Calculated properties

compound, space group, system, theory, remark, electron affinity (EA) [eV], lab value
Ga2SeS, P6_3mc, "2D slab, 3 layers thick", HSE06@PBE, doubtful, 3.37, -
LaH3, Fm-3m, "(110) surface, 9.7 Å film", DFT (r2SCAN), -, 1.51, -
In3GaSe4, Cm, "2D slab, thickness 1 layer", revPBE+D3(BJ), doubtful, 4.35, -
GaSb(110) surface, -, 11.0 Å slab, hybrid DFT (HSE06), -, 3.82, "electron affinity 4.06 eV (single crystal, (110) face, photoelectric threshold minus gap)"
Ga2S3(100) surface, Imm2, 5.4 Å slab, hybrid DFT (HSE06), -, 3.81, -
Ruddlesden–Popper LiLaTiO4(100) surface, -, 3.8 Å slab, HSE06+D3(BJ)-ATM, -, 1.82, -
beta-Ge3N4(0001) surface, -, 6.2 Å slab, PBE+D3, -, 5.14, -
CdCl2, R-3m, "2D slab, thickness 1 layer", DFT (LDA), -, 3.71, -
r-BN, -, "2D slab, 3 layers thick", DFT (LDA), doubtful, 1.77, "BN (cubic, F-43m): electron affinity -0.3 eV"
hexagonal-diamond Ge(11-20) surface, -, "4.0 Å slab, dangling bonds saturated with H", rSCAN, -, 2.63, -
Bi2AsSbSe3Te3, -, 2D slab, revPBE, doubtful, 4.54, -
K2PtSi2(11-20) surface, P-3m1, 5.7 Å slab, revPBE, -, 2.42, -
AlAs, -, "thin film exposing the (110) face, around 12 angstroms thick, outermost arsenic swapped out for nitrogen", DFT (r2SCAN), -, 4.47, -
TeI, -, sheet, PBE+D3(BJ), -, 4.59, -
AlN, Fm-3m, "(110) surface, 5.7 Å film", PBE+D4, -, 3.80, AlN (P63mc): electron affinity 1.9 eV
CsICl2(11-20) surface, R-3m, 9.0 Å slab, DFT (LDA), -, 3.82, -
2H-SiC, P63mc, "(11-20) surface, 9.2 Å film, hydrogen-capped", BLYP+D3, -, 1.79, -
InN(110) surface, F-43m, 8.8 Å slab, PBE+D3(BJ), -, 4.71, InN (P63mc): electron affinity 5.8 eV
NiWO4(001) surface, P2/c, 9.9 Å slab, revPBE, -, 6.25, -
rutile TiO2(101) surface, -, 12.5 Å slab, hybrid DFT (HSE06), -, 4.20, "TiO2 (rutile, P42/mnm): electron affinity 3.9 eV (approximate)"
ε-GaTe, P-6m2, "sheet, 2 layers", DFT-PBE, -, 3.95, -
Sn2PtS3Se3, Cm, "2D slab, thickness 1 layer", DFT-PBE, doubtful, 4.82, -
TiSiC2(11-20) surface, P3m1, 6.4 Å slab, vdW-DF-C09, -, 3.33, -
In6TeSe2S3, Cm, "sheet, 2 layers", PBE+D4, doubtful, 4.92, -
rocksalt CsCl(001) surface, -, 14.2 Å slab, hybrid DFT (HSE06), -, 0.96, -
Ga5P2As2Sb, Imm2, "(100) surface, 8.0 Å film", DFT (r2SCAN), -, 4.01, -
Si3GeSn2(100) surface, Imm2, "8.2 Å slab, dangling bonds saturated with H", DFT-PBEsol, -, 3.64, -
ZrO2(001) surface, Pnma, 19.4 Å slab, HSEsol, -, 1.80, ZrO2 (phase not stated): electron affinity 2.5 eV
InGaSSe, R3m, "2D slab, thickness 1 layer", PBE+D3, -, 4.44, -
Ga2NAs(11-20) surface, P3m1, 7.1 Å slab, DFT-PBEsol, -, 4.37, -
NaCl-type BaS(110) surface, -, 13.3 Å slab, PBE0@PBE, -, 1.37, "BaS (cubic, Fm-3m): electron affinity 0.84 eV (800 K)"
W3Se4S2, -, sheet, DFT (LDA), -, 3.80, -